Compound, Symmetry, System, Functional, Calculated band gap [eV]
Cu8In7CrSe8S8, C2, -, HSEsol, 0.48
NaCa2Cl5, Cmcm, start: r²SCAN, GW (G0W0@r²SCAN), 8.51
Al5Ni3Zr2, "Cmc2_1, orthorhombic", -, r²SCAN, 0.00
Bi4Pt3Te2, "P31m, trigonal", -, r²SCAN+D4, 0.00
MgCdSe2, P-4m2, -, DD-r²SCANH with spin-orbit coupling, 3.01
Al7C3N3, "P6_3mc, hexagonal", -, HSE, 0.00
Ga6Ra5O14, "Cmc2_1, orthorhombic", -, DD-RSH-CAM with spin-orbit coupling, 5.61
Cu2GaTe3, Imm2, -, r²SCAN, 0.00
Bi2Ga4S9, P21/m, -, DD-RSH-CAM with spin-orbit coupling, 2.26
BiGdSe3, "R3m, rhombohedral", -, HSE, 1.53
V3LaO9, "C222_1, orthorhombic", -, HSE, 4.14
Li2Ca3Zn2P4, C2/m, -, HSE, 1.45